According to rev-vdW-DF2, AlClF2 adsorbed at the Al-terminated γ-TiAl(110) surface has a shortest Al-Ti distance (adsorbate Al, surface Ti) of 2.76 angstrom, a shortest bond from adsorbate Al to surface Al of 2.77 angstrom, a shortest F-Al distance (adsorbate F, surface Al) of 1.90 angstrom, an aluminum–chlorine bond length in the adsorbate of 2.15 angstrom and an aluminum–fluorine bond length in the adsorbate of 1.84 angstrom. According to rev-vdW-DF2, Al(CH3CH(CH2)CH3)Cl2 adsorbed on Al-terminated Al3Ti(110) has a shortest Al-Ti distance (adsorbate Al, surface Ti) of 2.81 angstrom, a shortest bond from adsorbate Al to surface Al of 2.97 angstrom, a shortest Cl-Al distance (adsorbate Cl, surface Al) of 2.33 angstrom, an aluminum–carbon bond length in the adsorbate of 1.99 angstrom, a d(C–C) in the adsorbate of 1.53 angstrom and a maximum Al–Cl bond distance in the adsorbate of 2.44 angstrom.